Relaxed structures from a DFT study of these cases:
- an N vacancy with added H near the interface of Si2N2O on Si(001)
- an N vacancy near the interface of Si2N2O on Si(001)

They can include metastable forms and reference structures, such as a clean host or a free molecule. Learned potentials proposed many of the starting structures, and made any amorphous part.

A periodic cell (H9N49O25Si161, charge -2), relaxed in r2SCAN:
244
Lattice="11.5491 0 0 0 11.5491 0 -0.0578 0.2343 28.0609" pbc="T T T"
O 7.367 7.475 0.104
N 11.331 0.219 0.151
N 3.501 3.325 0.343
Si 9.485 3.893 0.725
Si 6.546 11.468 0.67
Si 1.382 0.321 0.898
Si 5.104 3.685 0.918
Si 5.899 7.633 0.872
Si 1.363 7.774 0.909
Si 9.706 0.09 0.985
Si 10.485 7.807 0.994
Si 2.086 4.017 1.149
Si 1.896 9.809 2.046
Si 5.81 1.798 2.095
Si 9.629 5.864 2.065
Si 5.961 9.647 2.1
Si 9.528 2.056 2.25
Si 5.596 5.701 2.171
Si 9.756 9.673 2.256
Si 1.672 2.082 2.41
Si 1.923 5.986 2.359
Si 7.648 5.825 3.428
Si 3.902 9.769 3.374
Si 3.808 1.933 3.484
Si 7.621 1.992 3.582
Si 11.473 5.79 3.591
Si 7.786 9.635 3.57
Si 0.091 9.758 3.623
Si 11.361 2.047 3.738
Si 3.834 5.937 3.68
Si 7.694 0.046 4.919
Si 3.831 0.059 4.89
Si 3.83 3.896 4.877
Si 7.667 3.951 4.889
Si 7.681 7.716 4.911
Si 11.533 7.777 4.924
Si 3.872 7.909 4.911
Si 11.511 0.089 5.022
Si 11.474 3.96 5.045
Si 1.927 0.096 6.304
Si 5.756 0.086 6.269
Si 9.575 0.071 6.345
Si 1.923 3.922 6.279
Si 5.745 3.96 6.255
Si 9.537 3.957 6.337
Si 1.928 7.808 6.27
Si 5.769 7.826 6.299
Si 9.602 7.777 6.296
Si 5.761 2.035 7.621
Si 1.931 5.86 7.614
Si 5.734 5.873 7.633
Si 1.918 2.024 7.661
Si 9.578 2.022 7.676
Si 9.584 5.873 7.682
Si 1.901 9.721 7.652
Si 5.756 9.743 7.664
Si 9.572 9.696 7.682
Si 7.656 2.04 9.037
Si 11.527 2.039 9.012
Si 3.846 2.059 9.005
Si 0.003 5.849 8.987
Si 3.818 5.857 9.015
Si 7.647 5.88 9.021
Si 3.827 9.743 9.025
Si 11.528 9.721 9.02
Si 7.654 9.744 9.055
Si 0 7.765 10.344
Si 3.819 7.789 10.347
Si -0.018 0.123 10.371
Si 7.655 0.132 10.419
Si 3.833 0.153 10.371
Si -0.008 3.953 10.406
Si 3.811 3.95 10.423
Si 7.659 3.966 10.414
Si 7.639 7.799 10.383
Si 9.613 0.129 11.733
Si 1.912 0.208 11.726
Si 1.914 7.804 11.716
Si 5.708 7.764 11.73
Si 9.611 7.774 11.664
Si 5.72 0.152 11.779
Si 1.891 3.966 11.818
Si 5.732 3.953 11.785
Si 9.606 3.969 11.76
Si 5.67 9.707 13.028
Si 9.635 9.69 12.992
Si 1.905 9.794 12.974
Si 9.625 2.042 13.128
Si 9.589 5.918 13.104
Si 1.884 2.056 13.241
Si 5.734 2.069 13.206
Si 1.92 5.925 13.151
Si 5.72 5.868 13.153
Si 7.658 9.57 14.23
Si 0.025 9.868 14.336
Si 3.741 9.748 14.406
Si 7.723 1.98 14.513
Si 7.665 5.816 14.489
Si 11.514 6.075 14.461
Si 3.824 2.084 14.644
Si 11.469 2.127 14.619
Si 3.827 5.882 14.587
Si 7.645 11.416 15.59
Si -0.019 4.203 15.841
Si 7.599 7.779 15.762
Si 3.713 7.881 15.848
Si 0.046 8.078 15.794
Si 7.798 3.912 15.903
Si 3.844 11.596 15.863
Si 11.38 11.637 15.879
Si 3.8 4.021 16.098
Si 9.572 8.248 16.923
Si 5.84 10.731 16.897
Si 5.646 8.199 17.099
Si 1.815 11.536 17.102
Si 5.884 3.673 17.236
Si 9.352 11.161 17.154
Si 9.711 4.429 17.302
Si 1.775 4.547 17.331
Si 1.844 7.759 17.355
H 1.857 10.113 17.579
O 9.27 1.038 18.011
N 9.094 9.629 18.046
N 1.652 6.132 18.092
N 6.082 2.203 18.289
H 10.047 3.375 18.283
Si 9.751 6.567 18.459
O 5.307 7.266 18.469
N 1.899 0.763 18.634
O 1.456 3.492 18.556
N 6.304 4.696 18.641
Si 6.149 0.503 18.737
N 8.252 7.176 19.082
Si 5.485 5.962 19.444
Si 8.845 1.465 19.499
Si 1.742 2.23 19.501
Si 6.649 3.272 19.521
Si 8.31 8.871 19.459
Si 1.729 9.158 19.473
N 4.849 11.197 19.605
Si 3.285 0.302 19.678
Si 1.079 6.4 19.731
N 10.988 6.907 19.698
O 0.146 9.47 19.803
N 7.496 0.479 19.887
H 7.881 6.701 19.9
O 6.824 9.379 19.94
N 3.389 2.012 20.032
N 8.248 3.021 19.991
N 4.103 5.104 20.039
O 10.127 1.161 20.447
N 2.131 7.732 20.393
N 2.506 10.457 20.436
Si 4.139 3.376 20.713
Si 10.872 8.346 20.666
Si 5.505 9.983 20.741
O 6.283 6.436 20.846
O 5.739 3.118 20.875
N 1.319 5.222 20.878
N 9.274 8.816 20.905
N 0.826 2.439 21.013
Si 2.987 5.435 21.284
N 4.738 8.546 21.44
Si 7.489 0.314 21.598
Si 10.843 2.038 21.612
Si 8.433 3.248 21.709
O 10.046 3.465 21.821
Si 3.089 8.055 21.823
Si 1.368 3.83 21.872
N 3.084 3.841 21.929
N 6.032 11.094 21.987
Si 5.927 7.419 22.117
Si 2.383 10.692 22.125
H 7.701 4.418 22.167
O -0.011 8.215 22.153
N 8.716 10.958 22.332
N 8.033 1.747 22.505
Si 8.715 9.274 22.457
O 3.589 11.667 22.526
N 3.058 6.529 22.574
N 7.204 8.439 22.731
O 1.077 11.389 22.744
N 2.583 9.229 22.938
Si 5.066 0.276 23.164
N 10.755 1.368 23.219
N 5.136 1.985 23.349
Si 9.133 0.685 23.416
H 6.038 2.442 23.388
N 0.813 4.2 23.498
N 5.395 6.357 23.484
H 6.853 8.757 23.636
Si 11.123 8.057 23.72
Si 0.827 1.01 23.858
O 7.963 6.045 23.872
N 10.561 6.477 23.924
N 9.754 9.104 23.899
N 2.214 2.058 23.963
Si 3.789 5.928 24.032
Si 3.883 2.568 24.309
N 3.497 4.266 24.477
Si 11.34 5.087 24.458
Si 6.545 5.927 24.62
Si 2.215 9.346 24.597
Si 1.895 3.603 24.702
Si 9.233 5.931 24.821
N 0.907 8.2 24.821
N 5.307 11.323 24.773
H 1.828 10.693 24.885
N 8.507 11.527 24.899
N 9.886 4.342 25.022
H 5.155 10.371 25.082
O 6.559 4.417 25.204
Si 9.208 10.002 25.27
O 0.566 0.646 25.422
N 3.225 6.746 25.443
O 3.477 9.265 25.685
O 6.452 7.051 25.799
N 0.664 5.54 25.913
Si 1.524 6.979 25.89
N 4.128 2.044 25.976
Si 5.405 0.924 26.052
N 6.854 1.908 26.113
O 8.07 9.154 26.078
O 8.944 6.673 26.24
N 9.796 1.712 26.287
O 10.409 10.46 26.275
Si 8.258 0.951 26.361
N 1.612 3.202 26.354
Si 9.761 3.406 26.444
Si 10.98 0.45 26.53
Si 6.87 3.574 26.587
Si 7.714 7.675 26.613
Si 3.564 7.942 26.65
Si 2.944 2.412 27.158
Si 0.791 4.402 27.28
N 8.362 3.842 27.351
N 2 7.703 27.387
O 5.473 11.597 27.429
O 5.772 4.193 27.556
H 10.007 8.209 27.649
N 10.779 3.954 27.696
O 4.74 8.048 27.714
O 2.415 0.988 27.789
N 8.15 0.273 27.992

A periodic cell (H9N49O25Si161, charge -1, net moment 1 μB), relaxed in r2SCAN:
244
Lattice="11.5491 0 0 0 11.5491 0 -0.0578 0.2343 28.0609" pbc="T T T"
O 7.369 7.474 0.108
N 11.332 0.219 0.153
N 3.504 3.328 0.352
Si 9.486 3.893 0.72
Si 6.544 11.467 0.664
Si 1.382 0.324 0.897
Si 5.107 3.69 0.915
Si 5.9 7.633 0.867
Si 1.367 7.775 0.909
Si 9.707 0.091 0.982
Si 10.483 7.808 0.996
Si 2.083 4.019 1.147
Si 1.897 9.811 2.047
Si 5.812 1.801 2.095
Si 9.625 5.864 2.068
Si 5.964 9.647 2.101
Si 5.591 5.706 2.174
Si 9.527 2.056 2.251
Si 9.758 9.676 2.256
Si 1.67 2.084 2.412
Si 1.923 5.985 2.361
Si 7.646 5.825 3.435
Si 3.902 9.771 3.377
Si 3.808 1.929 3.484
Si 7.62 1.993 3.585
Si 11.472 5.788 3.593
Si 7.788 9.634 3.572
Si 0.092 9.761 3.623
Si 11.358 2.051 3.742
Si 3.832 5.938 3.683
Si 7.695 0.047 4.919
Si 3.83 0.061 4.891
Si 3.831 3.895 4.874
Si 7.667 3.951 4.891
Si 7.681 7.717 4.91
Si 11.532 7.779 4.919
Si 3.869 7.91 4.91
Si 11.509 0.091 5.022
Si 11.473 3.962 5.049
Si 1.926 0.097 6.303
Si 5.756 0.087 6.268
Si 9.574 0.072 6.346
Si 1.924 3.921 6.277
Si 5.743 3.96 6.255
Si 9.536 3.959 6.34
Si 1.926 7.809 6.269
Si 5.768 7.828 6.297
Si 9.602 7.777 6.295
Si 5.761 2.037 7.622
Si 1.934 5.859 7.613
Si 5.732 5.875 7.634
Si 1.918 2.025 7.661
Si 9.575 2.024 7.679
Si 9.584 5.874 7.685
Si 1.898 9.721 7.655
Si 5.757 9.745 7.666
Si 9.572 9.698 7.686
Si 7.654 2.044 9.039
Si 11.526 2.039 9.01
Si 3.845 2.061 9.005
Si 0.005 5.847 8.985
Si 3.818 5.859 9.014
Si 7.646 5.886 9.021
Si 3.826 9.744 9.024
Si 11.527 9.721 9.023
Si 7.653 9.747 9.058
Si 0 7.762 10.341
Si 3.818 7.791 10.346
Si -0.02 0.124 10.37
Si 7.654 0.137 10.42
Si 3.833 0.156 10.37
Si -0.009 3.952 10.403
Si 3.811 3.953 10.421
Si 7.657 3.972 10.412
Si 7.638 7.803 10.383
Si 9.612 0.131 11.735
Si 1.911 0.207 11.726
Si 1.914 7.804 11.716
Si 5.706 7.769 11.732
Si 9.612 7.775 11.662
Si 5.718 0.154 11.782
Si 1.89 3.966 11.819
Si 5.732 3.959 11.787
Si 9.604 3.974 11.759
Si 5.67 9.71 13.03
Si 9.636 9.69 12.992
Si 1.904 9.793 12.974
Si 9.623 2.046 13.126
Si 9.587 5.922 13.105
Si 1.884 2.057 13.241
Si 5.736 2.074 13.207
Si 1.917 5.928 13.152
Si 5.719 5.873 13.157
Si 7.66 9.569 14.228
Si 0.024 9.873 14.335
Si 3.739 9.751 14.404
Si 7.725 1.98 14.511
Si 7.665 5.817 14.49
Si 11.511 6.083 14.461
Si 3.826 2.088 14.639
Si 11.466 2.135 14.611
Si 3.824 5.886 14.586
Si 7.646 11.413 15.589
Si -0.022 4.212 15.839
Si 7.6 7.78 15.763
Si 3.71 7.885 15.849
Si 0.047 8.086 15.797
Si 7.797 3.912 15.903
Si 3.845 11.6 15.858
Si 11.376 11.65 15.872
Si 3.801 4.024 16.099
Si 9.572 8.25 16.926
Si 5.838 10.734 16.897
Si 5.646 8.196 17.1
Si 1.812 11.539 17.09
Si 5.885 3.674 17.241
Si 9.352 11.164 17.157
Si 9.711 4.428 17.305
Si 1.772 4.547 17.335
Si 1.844 7.768 17.363
H 1.837 10.101 17.502
O 9.269 1.041 18.008
N 9.097 9.63 18.045
N 1.653 6.134 18.091
N 6.083 2.203 18.286
H 10.051 3.368 18.278
O 1.449 3.479 18.546
Si 9.753 6.566 18.461
O 5.307 7.265 18.467
N 1.898 0.747 18.63
N 6.305 4.697 18.64
Si 6.15 0.504 18.739
N 8.253 7.177 19.078
Si 5.484 5.961 19.447
Si 8.846 1.465 19.5
Si 1.74 2.22 19.497
Si 6.651 3.271 19.522
Si 8.312 8.871 19.461
Si 1.731 9.153 19.49
N 4.851 11.193 19.601
Si 3.287 0.295 19.677
Si 1.079 6.395 19.735
N 10.989 6.905 19.697
O 0.147 9.468 19.805
N 7.496 0.479 19.885
H 7.879 6.701 19.895
O 6.823 9.378 19.932
N 3.387 2.007 20.022
N 8.25 3.022 19.99
N 4.102 5.101 20.038
O 10.128 1.157 20.444
N 2.132 7.725 20.397
N 2.509 10.454 20.439
Si 4.137 3.37 20.71
Si 10.872 8.344 20.669
Si 5.507 9.98 20.742
O 6.285 6.436 20.845
O 5.738 3.112 20.872
N 1.32 5.213 20.876
N 9.274 8.813 20.906
N 0.827 2.431 21.01
Si 2.989 5.429 21.286
N 4.739 8.542 21.439
Si 7.49 0.313 21.598
Si 10.844 2.033 21.611
Si 8.436 3.247 21.709
O 10.05 3.461 21.819
Si 3.092 8.05 21.828
Si 1.369 3.822 21.871
N 3.085 3.834 21.928
N 6.032 11.092 21.985
Si 5.928 7.416 22.118
Si 2.386 10.69 22.13
H 7.704 4.419 22.167
O -0.011 8.213 22.154
N 8.716 10.956 22.333
N 8.035 1.746 22.503
Si 8.715 9.273 22.459
O 3.591 11.667 22.524
N 3.058 6.524 22.576
N 7.202 8.441 22.729
O 1.078 11.386 22.747
N 2.586 9.226 22.941
Si 5.068 0.275 23.163
N 10.756 1.365 23.22
Si 9.134 0.683 23.415
N 5.139 1.983 23.352
H 6.04 2.443 23.383
N 0.813 4.196 23.497
N 5.396 6.356 23.486
H 6.842 8.773 23.626
Si 11.124 8.056 23.721
Si 0.829 1.007 23.859
O 7.964 6.048 23.875
N 10.562 6.475 23.925
N 9.754 9.103 23.901
N 2.216 2.055 23.966
Si 3.79 5.926 24.034
Si 3.886 2.567 24.308
N 3.499 4.264 24.478
Si 11.339 5.084 24.455
Si 6.545 5.927 24.622
Si 2.216 9.346 24.6
Si 1.897 3.601 24.701
Si 9.234 5.931 24.823
N 0.907 8.2 24.823
N 5.306 11.321 24.773
H 1.832 10.694 24.887
N 8.508 11.526 24.901
N 9.885 4.341 25.024
H 5.15 10.37 25.083
O 6.563 4.416 25.205
Si 9.208 10.001 25.271
O 0.568 0.646 25.425
N 3.224 6.743 25.446
O 3.476 9.264 25.689
O 6.451 7.049 25.805
N 0.663 5.539 25.912
Si 1.523 6.978 25.889
Si 5.405 0.923 26.05
N 4.131 2.046 25.979
N 6.854 1.907 26.119
O 8.071 9.154 26.082
O 8.946 6.671 26.244
N 9.796 1.71 26.294
O 10.407 10.46 26.28
Si 8.258 0.949 26.361
N 1.616 3.203 26.357
Si 9.763 3.405 26.444
Si 10.981 0.448 26.53
Si 6.871 3.575 26.586
Si 7.715 7.674 26.613
Si 3.564 7.94 26.65
Si 2.948 2.414 27.159
Si 0.791 4.403 27.275
N 8.364 3.841 27.355
N 1.998 7.701 27.39
O 5.469 11.595 27.429
O 5.777 4.2 27.558
H 10.014 8.204 27.649
N 10.781 3.952 27.699
O 4.736 8.048 27.72
O 2.42 0.991 27.797
N 8.149 0.272 27.997

A periodic cell (H9N49O25Si161, charge +1, net moment 1 μB), relaxed in r2SCAN:
244
Lattice="11.5491 0 0 0 11.5491 0 -0.0578 0.2343 28.0609" pbc="T T T"
O 7.36 7.486 0.099
N 11.323 0.234 0.171
N 3.499 3.342 0.37
Si 9.488 3.91 0.72
Si 6.538 11.485 0.674
Si 1.379 0.339 0.896
Si 5.103 3.706 0.922
Si 5.895 7.638 0.861
Si 1.365 7.78 0.908
Si 9.698 0.097 0.987
Si 10.477 7.807 0.988
Si 2.073 4.029 1.154
Si 1.896 9.813 2.042
Si 5.814 1.812 2.102
Si 9.621 5.869 2.077
Si 5.963 9.646 2.099
Si 5.587 5.715 2.181
Si 9.755 9.671 2.25
Si 9.522 2.061 2.251
Si 1.668 2.087 2.418
Si 1.922 5.99 2.366
Si 7.643 5.81 3.443
Si 3.897 9.753 3.376
Si 3.807 1.912 3.483
Si 7.621 1.983 3.591
Si 11.472 5.773 3.595
Si 7.785 9.612 3.569
Si 0.089 9.744 3.616
Si 11.354 2.038 3.744
Si 3.828 5.926 3.688
Si 3.831 3.876 4.866
Si 7.667 3.932 4.894
Si 7.679 7.697 4.91
Si 11.529 7.76 4.915
Si 3.865 7.891 4.912
Si 3.826 11.588 4.881
Si 7.695 11.573 4.909
Si 11.506 0.069 5.011
Si 11.472 3.944 5.048
Si 5.74 3.928 6.248
Si 1.922 0.061 6.29
Si 1.925 3.886 6.267
Si 9.536 3.927 6.337
Si 9.6 7.738 6.295
Si 1.921 7.775 6.267
Si 5.765 7.792 6.296
Si 5.753 11.598 6.252
Si 9.574 11.583 6.333
Si 1.918 1.985 7.645
Si 5.757 1.995 7.604
Si 1.935 5.817 7.608
Si 5.731 5.833 7.635
Si 9.575 1.982 7.663
Si 9.58 5.83 7.69
Si 1.894 9.686 7.65
Si 5.757 9.71 7.659
Si 9.571 9.661 7.682
Si 3.842 2.007 8.987
Si 7.65 1.981 9.01
Si 11.525 1.984 8.99
Si 0.006 5.788 8.979
Si 3.818 5.806 9.01
Si 7.643 5.823 9.029
Si 3.824 9.697 9.014
Si 7.65 9.698 9.05
Si 11.525 9.673 9.015
Si -0.001 7.706 10.322
Si 3.821 7.739 10.332
Si 3.832 0.108 10.357
Si 7.651 0.088 10.405
Si -0.01 3.882 10.39
Si 3.811 3.888 10.407
Si 7.652 3.88 10.398
Si 7.636 7.75 10.368
Si 11.524 11.624 10.355
Si 9.611 7.711 11.641
Si 1.908 0.144 11.71
Si 9.6 3.871 11.744
Si 1.913 7.736 11.694
Si 5.708 7.704 11.718
Si 9.608 11.62 11.72
Si 1.889 3.885 11.807
Si 5.727 3.859 11.779
Si 5.717 11.643 11.77
Si 1.905 9.725 12.946
Si 9.556 5.83 13.045
Si 9.629 9.632 12.967
Si 5.68 9.652 13.007
Si 9.627 1.954 13.149
Si 5.74 5.782 13.112
Si 1.917 5.851 13.12
Si 1.883 1.974 13.244
Si 5.723 1.983 13.235
Si 7.662 9.523 14.212
Si 0.024 9.791 14.298
Si 11.475 5.95 14.374
Si 3.742 9.656 14.362
Si 7.723 1.926 14.523
Si 3.848 5.756 14.514
Si 7.667 5.752 14.464
Si 11.491 2.027 14.641
Si 3.791 1.973 14.681
Si 7.659 11.358 15.589
Si 7.585 7.725 15.727
Si 3.767 7.756 15.74
Si 11.496 7.95 15.667
Si 11.511 4.134 15.822
Si 7.803 3.871 15.902
Si 3.855 11.43 15.903
Si 11.39 11.496 15.923
Si 3.799 3.945 16.09
Si 9.533 8.201 16.903
Si 5.874 10.676 16.926
Si 1.81 7.523 17.005
Si 5.647 8.157 17.07
Si 5.889 3.659 17.236
Si 9.345 11.114 17.183
Si 1.833 11.487 17.188
Si 9.717 4.392 17.314
Si 1.76 4.479 17.302
O 9.299 0.998 18.02
N 1.649 6.084 18.017
N 9.091 9.576 18.043
H 1.961 9.858 18.177
N 6.088 2.194 18.28
H 10.066 3.332 18.281
O 5.322 7.271 18.448
O 1.404 3.457 18.53
Si 9.758 6.557 18.453
N 1.941 0.775 18.642
N 6.308 4.695 18.623
Si 6.174 0.504 18.744
N 8.262 7.144 19.103
Si 5.514 5.98 19.435
Si 8.871 1.474 19.502
Si 1.724 2.258 19.534
Si 6.656 3.273 19.513
Si 8.301 8.843 19.476
Si 1.118 6.51 19.646
N 11.027 7.013 19.619
N 4.861 11.228 19.617
Si 3.34 0.393 19.738
Si 1.667 9.487 19.684
N 7.517 0.49 19.886
H 7.928 6.669 19.937
O 6.825 9.4 19.923
O 0.072 9.612 19.876
N 3.386 2.087 20.025
N 8.255 3.031 19.976
N 4.12 5.148 20.016
N 2.14 7.928 20.259
O 10.156 1.204 20.454
N 2.487 10.679 20.59
Si 4.147 3.443 20.713
Si 10.854 8.383 20.678
N 1.348 5.331 20.811
O 6.284 6.481 20.838
Si 5.535 10.023 20.761
O 5.737 3.142 20.863
N 9.249 8.804 20.925
N 0.821 2.514 21.021
Si 3.01 5.494 21.256
N 4.744 8.604 21.426
Si 7.509 0.351 21.603
Si 10.841 2.098 21.633
Si 8.43 3.285 21.699
O 10.041 3.525 21.809
Si 1.355 3.936 21.844
Si 3.096 8.151 21.788
N 3.074 3.913 21.911
N 6.041 11.15 21.995
H 7.682 4.455 22.133
Si 5.923 7.46 22.114
O -0.001 8.227 22.144
Si 2.415 10.813 22.277
N 8.737 10.994 22.332
N 8.046 1.784 22.498
N 3.06 6.617 22.514
Si 8.706 9.31 22.473
O 3.622 0.212 22.672
N 7.184 8.496 22.732
O 1.071 11.457 22.84
N 2.592 9.285 22.954
Si 5.133 0.347 23.216
N 10.751 1.445 23.243
Si 9.141 0.727 23.425
N 5.17 2.059 23.382
H 6.056 2.543 23.456
N 0.819 4.29 23.472
N 5.383 6.401 23.466
H 6.81 8.834 23.621
Si 11.115 8.086 23.719
Si 0.818 1.107 23.91
O 7.943 6.074 23.854
N 10.538 6.513 23.919
N 9.753 9.139 23.899
N 2.207 2.144 23.971
Si 3.776 5.996 24
Si 3.883 2.627 24.317
Si 11.321 5.128 24.45
N 3.504 4.336 24.459
Si 6.528 5.97 24.614
Si 2.208 9.372 24.623
Si 1.9 3.695 24.697
Si 9.21 5.959 24.809
N 0.895 8.228 24.817
N 5.382 11.369 24.809
H 1.802 10.713 24.921
N 8.514 11.566 24.904
N 9.874 4.37 25.017
H 5.211 10.418 25.108
O 6.553 4.466 25.218
Si 9.214 10.038 25.275
N 3.207 6.804 25.412
O 0.579 0.723 25.467
O 3.471 9.311 25.711
O 6.435 7.111 25.778
N 0.658 5.566 25.901
Si 1.511 7.009 25.88
N 4.127 2.088 25.981
Si 5.409 0.975 26.078
N 6.857 1.953 26.141
O 8.082 9.191 26.092
O 8.92 6.693 26.23
N 9.789 1.744 26.314
O 10.42 10.497 26.273
Si 8.253 0.983 26.371
N 1.631 3.261 26.352
Si 9.757 3.442 26.444
Si 10.977 0.486 26.548
Si 6.87 3.622 26.597
Si 7.703 7.709 26.602
Si 3.555 7.97 26.648
Si 2.94 2.445 27.159
Si 0.789 4.438 27.277
N 8.364 3.885 27.362
N 1.99 7.713 27.386
O 5.445 11.647 27.457
O 5.772 4.236 27.571
H 10.02 8.186 27.636
N 10.781 3.983 27.698
O 4.722 8.046 27.725
O 2.403 1.022 27.792
N 8.14 0.288 28.003

A periodic cell (H9N49O25Si161, charge +1, net moment 1 μB), relaxed in r2SCAN:
244
Lattice="11.5491 0 0 0 11.5491 0 -0.0578 0.2343 28.0609" pbc="T T T"
O 7.366 7.474 0.109
N 11.327 0.22 0.157
N 3.498 3.331 0.363
Si 9.481 3.894 0.708
Si 6.541 11.468 0.652
Si 1.376 0.329 0.892
Si 5.1 3.693 0.913
Si 5.897 7.635 0.858
Si 1.366 7.776 0.903
Si 9.704 0.094 0.974
Si 10.475 7.811 0.994
Si 2.072 4.023 1.139
Si 5.807 1.803 2.103
Si 9.618 5.866 2.072
Si 5.961 9.647 2.103
Si 1.894 9.813 2.051
Si 5.587 5.712 2.179
Si 9.521 2.06 2.253
Si 9.759 9.679 2.258
Si 1.667 2.09 2.416
Si 1.92 5.986 2.363
Si 7.643 5.824 3.442
Si 3.897 9.774 3.378
Si 3.803 1.924 3.486
Si 7.617 1.994 3.588
Si 11.468 5.788 3.594
Si 7.784 9.637 3.571
Si 0.09 9.766 3.623
Si 11.354 2.055 3.745
Si 3.827 5.938 3.683
Si 7.694 0.047 4.923
Si 3.829 0.06 4.896
Si 3.828 3.895 4.874
Si 7.663 3.95 4.898
Si 7.68 7.718 4.91
Si 11.529 7.78 4.917
Si 3.862 7.91 4.91
Si 11.508 0.094 5.025
Si 11.47 3.965 5.055
Si 1.924 0.097 6.304
Si 5.754 0.088 6.269
Si 9.573 0.075 6.347
Si 1.923 3.917 6.276
Si 5.739 3.959 6.256
Si 9.533 3.959 6.342
Si 1.921 7.81 6.267
Si 5.764 7.83 6.291
Si 9.6 7.778 6.293
Si 5.758 2.038 7.627
Si 1.933 5.859 7.613
Si 5.728 5.878 7.633
Si 1.917 2.023 7.664
Si 9.573 2.025 7.683
Si 9.582 5.876 7.688
Si 1.895 9.72 7.658
Si 5.758 9.746 7.668
Si 9.572 9.7 7.69
Si 7.651 2.048 9.04
Si 11.525 2.039 9.008
Si 3.843 2.06 9.007
Si 0.005 5.843 8.981
Si 3.818 5.86 9.012
Si 7.642 5.89 9.019
Si 3.824 9.746 9.023
Si 11.526 9.722 9.024
Si 7.653 9.751 9.059
Si 0 7.76 10.334
Si 3.818 7.793 10.342
Si -0.022 0.125 10.366
Si 7.654 0.141 10.418
Si 3.832 0.155 10.369
Si -0.011 3.95 10.398
Si 3.81 3.955 10.417
Si 7.654 3.977 10.406
Si 7.638 7.806 10.379
Si 9.612 0.134 11.734
Si 1.909 0.207 11.725
Si 1.912 7.806 11.711
Si 5.708 7.771 11.73
Si 9.612 7.775 11.657
Si 5.718 0.156 11.782
Si 1.888 3.968 11.816
Si 5.73 3.964 11.786
Si 9.602 3.979 11.754
Si 5.671 9.713 13.028
Si 9.639 9.691 12.985
Si 1.902 9.792 12.968
Si 9.621 2.053 13.118
Si 1.915 5.93 13.147
Si 9.585 5.923 13.1
Si 1.884 2.058 13.236
Si 5.737 2.077 13.202
Si 5.72 5.877 13.155
Si 7.665 9.566 14.224
Si 0.024 9.879 14.333
Si 3.737 9.754 14.399
Si 7.726 1.981 14.507
Si 7.666 5.816 14.487
Si 11.508 6.091 14.456
Si 3.826 2.093 14.633
Si 11.463 2.145 14.601
Si 3.82 5.891 14.581
Si 7.642 11.411 15.581
Si -0.027 4.221 15.832
Si 7.6 7.779 15.762
Si 3.704 7.888 15.844
Si 0.046 8.091 15.795
Si 3.845 11.606 15.847
Si 7.795 3.912 15.9
Si 11.371 11.663 15.859
Si 3.799 4.028 16.092
Si 9.572 8.252 16.927
Si 5.836 10.735 16.895
Si 5.642 8.192 17.098
Si 1.808 11.545 17.078
Si 5.882 3.675 17.246
Si 9.348 11.165 17.161
Si 9.708 4.428 17.307
Si 1.766 4.552 17.34
Si 1.842 7.778 17.37
H 1.833 10.094 17.424
O 9.262 1.043 18
N 9.094 9.63 18.037
N 1.651 6.139 18.088
N 6.081 2.204 18.276
H 10.06 3.363 18.267
O 1.443 3.468 18.529
Si 9.752 6.566 18.465
O 5.303 7.262 18.457
N 1.892 0.734 18.622
N 6.303 4.697 18.635
Si 6.147 0.506 18.741
N 8.248 7.179 19.066
Si 5.478 5.96 19.447
Si 8.844 1.465 19.498
Si 1.732 2.212 19.491
Si 6.65 3.271 19.52
Si 8.306 8.871 19.462
Si 1.724 9.156 19.507
N 4.847 11.189 19.591
Si 3.284 0.292 19.674
Si 1.077 6.395 19.741
N 10.986 6.905 19.694
O 0.138 9.468 19.801
N 7.494 0.479 19.879
H 7.866 6.701 19.879
O 6.816 9.378 19.918
N 3.382 2.005 20.007
N 8.25 3.023 19.982
N 4.098 5.099 20.033
O 10.126 1.153 20.436
N 2.125 7.725 20.398
N 2.505 10.455 20.441
Si 4.133 3.365 20.703
Si 10.865 8.345 20.671
Si 5.503 9.976 20.739
O 6.284 6.437 20.839
O 5.733 3.105 20.865
N 1.32 5.207 20.87
N 9.266 8.811 20.904
N 0.825 2.425 21.003
Si 2.988 5.423 21.286
N 4.734 8.538 21.433
Si 7.486 0.312 21.595
Si 10.841 2.028 21.607
Si 8.437 3.25 21.706
O 10.051 3.459 21.811
Si 3.09 8.048 21.83
Si 1.365 3.815 21.867
N 3.083 3.826 21.924
N 6.027 11.092 21.978
Si 5.924 7.415 22.116
Si 2.385 10.691 22.133
H 7.702 4.42 22.162
O -0.016 8.214 22.152
N 8.712 10.955 22.331
N 8.034 1.746 22.495
Si 8.708 9.272 22.459
O 3.589 11.672 22.52
N 3.052 6.52 22.574
N 7.194 8.444 22.725
O 1.075 11.383 22.747
N 2.587 9.226 22.942
Si 5.066 0.275 23.16
N 10.754 1.364 23.217
Si 9.132 0.684 23.409
N 5.142 1.981 23.355
H 6.04 2.448 23.373
N 0.809 4.193 23.494
N 5.39 6.357 23.484
H 6.821 8.795 23.609
Si 11.119 8.058 23.721
Si 0.826 1.006 23.857
O 7.959 6.051 23.877
N 10.558 6.476 23.924
N 9.749 9.103 23.902
N 2.214 2.053 23.967
Si 3.786 5.925 24.032
Si 3.885 2.569 24.303
Si 11.333 5.083 24.448
N 3.495 4.264 24.476
Si 6.539 5.931 24.621
Si 2.213 9.35 24.6
Si 1.895 3.599 24.695
Si 9.229 5.935 24.822
N 0.901 8.205 24.824
N 5.302 11.319 24.772
H 1.835 10.7 24.887
N 8.508 11.528 24.9
N 9.88 4.341 25.024
H 5.139 10.369 25.082
O 6.557 4.42 25.209
Si 9.204 10 25.271
O 0.565 0.648 25.427
N 3.217 6.742 25.447
O 3.469 9.265 25.696
O 6.441 7.05 25.808
N 0.653 5.542 25.91
Si 1.515 6.98 25.883
Si 5.399 0.922 26.044
N 4.13 2.049 25.98
N 6.85 1.907 26.126
O 8.068 9.158 26.091
O 8.941 6.673 26.246
N 9.792 1.711 26.305
O 10.398 10.461 26.29
Si 8.254 0.95 26.353
N 1.616 3.207 26.357
Si 9.759 3.407 26.44
Si 10.976 0.447 26.525
Si 6.867 3.576 26.584
Si 7.708 7.675 26.608
Si 3.558 7.938 26.646
Si 2.946 2.418 27.154
Si 0.785 4.408 27.264
N 8.36 3.842 27.358
N 1.99 7.699 27.391
O 5.461 11.597 27.431
O 5.779 4.2 27.567
H 10.011 8.199 27.646
N 10.779 3.952 27.702
O 4.722 8.045 27.73
O 2.421 0.999 27.808
N 8.144 0.274 28.004
